With GGA-PBEsol, we obtain for K2HfF4BrCl [Cm] a static dielectric constant ε0 of 7.7.